First-principles data

formula, case, method, remark, result
bare W(110), "reaction HfCp2Cl2 → C10H9Cl2Hf* + H* (by C-H scission; HfCp2Cl2 = dichlorobis(cyclopentadienyl)hafnium) at a full inhibitor layer of butanethiol (bound by BuSH → C4H9S* + ½ H2; 6.1 per nm²), 1.48 nm² cell, gas at 10 Pa", transition-state theory on r2SCAN+rVV10, "not checked against measurements; from a constrained structure, not a true saddle; the final products' energy is unknown; the inhibitors move aside, over an unknown barrier; with estimated vibrations", "log10 of net reaction events per site per second at 150 °C, disregarding competing reactions -77.3; log10 of net reaction events per site per second at 250 °C, disregarding competing reactions -62.9; log10 of net reaction events per site per second at 350 °C, disregarding competing reactions -53.1"
amorphous SiO2 with 4.1 OH per nm², "reaction O-H* + Co(iPr-amd)2 → O-Co(iPr-amd)* + HiPr-amd (Co(iPr-amd)2 = bis(N,N'-diisopropylacetamidinato)cobalt), 1.45 nm² cell, gas at 10 Pa", transition-state theory on r2SCAN+rVV10, "this method missed its lab check on sticking probabilities; from a constrained structure, not a true saddle; its electronic state is in doubt; one patch of a glass that a learned potential made; the slab has a lower form; with estimated vibrations", "log10 of net reaction events per site per second at 150 °C, disregarding competing reactions 1.6; log10 of net reaction events per site per second at 250 °C, disregarding competing reactions 1.0; log10 of net reaction events per site per second at 350 °C, disregarding competing reactions -0.3; log10 of net reaction events per site per second at 450 °C, disregarding competing reactions -1.3"
clean (111) surface of copper, "reaction [C4H2S]H* + RuO4 → [C4H2S]ORuO2(OH)* at a full inhibitor layer of thiophene (bound by thiophene → C4H3S* + ½ H2; 4.7 per nm²), 1.48 nm² slab cell, gas phase at 10 Pa", transition-state theory on rev-vdW-DF2//r2SCAN+rVV10, "not checked against measurements; the adsorbed precursor is ionized, so this holds only at about one per cell; with estimated vibrations", "log10 of net reaction events per site per second at 150 °C, disregarding competing reactions 1.9; log10 of net reaction events per site per second at 250 °C, disregarding competing reactions 1.6; log10 of net reaction events per site per second at 350 °C, disregarding competing reactions 0.5"
a-HfO2 (6.7 OH/nm²), "reaction O-[C4H12NSi]* + MoO2Cl2 → O-MoO2Cl* + [C4H12NSi]Cl at a full inhibitor layer of bis(dimethylamino)dimethylsilane (bound by SiMe2(NMe2)2 + H* → SiC4H12N* + C2H7N; 1.7 per nm²), less one molecule per cell,, 1.19 nm² slab cell, gas phase at 10 Pa", transition-state theory on optB88-vdW//r2SCAN+rVV10, not checked against measurements; one patch of a glass that a learned potential made; with estimated vibrations, "log10 of net reaction events per site per second at 250 °C, disregarding competing reactions -6.0; log10 of net reaction events per site per second at 400 °C, disregarding competing reactions -4.5; log10 of net reaction events per site per second at 550 °C, disregarding competing reactions -3.8"